First-principles data

At the GGA-PBEsol level, RbNaHgF$_6$ (space group P312) (remark: doubtful: the cell is unstable against strain in DFT) shows a bulk modulus B of 21 GPa.